DFT results

r2SCAN+rVV10, without spin-orbit coupling, at 300 K gives PbSn3O8 in Immm an electron effective mass for density of states calculations of 0.18 m_e and a hole DOS mass of 1.56 m_e.
r2SCAN+rVV10 predicts that gamma′-GaSe in R-3m has a G of 20 GPa and a tensile modulus of 50 GPa.